Simulation summary

r2SCAN+rVV10 predicts that FeP₄Ru (P2/m, #10) has an effective mass of electrons of 1.10 mₑ.